Calculated properties

When a freestanding sheet of cobalt chloride is calculated with PBE, the electron affinity is 5.89 eV. When a sheet of Mo3S4Te2 (+1.6% uniaxial strain along a shortest lattice vector, other dimensions held) is calculated with PBE (remark: doubtful), the electron affinity is 3.41 eV. We ran r²SCAN on a sheet of Pt2SSe3 (+2.4% biaxial strain in its plane) (remark: doubtful) and found that its electron affinity is 4.85 eV. We ran LDA on a sheet of GaTe (on the lattice of GaSe) and found that its electron affinity is 3.78 eV.